Crystal	Case	Functional	Remark	Quadrupole coupling C_Q of ⁶⁷Zn [MHz]
melt-quenched amorphous InGaZnO4 (quench rate 270 K/ps)	Zn atom (bonded to 4 O; 3.28 Å from the defect) at interstitial H (charge -1; as H on metal; nearest metals Zn at 1.7 Å, In at 1.8 Å, Ga at 2.5 Å, Zn at 3.3 Å and Zn at 3.3 Å)	HSE06 on r2SCAN geometries	such values missed their lab check; a learned potential made the glass; usually not the lowest form at this charge	-16.2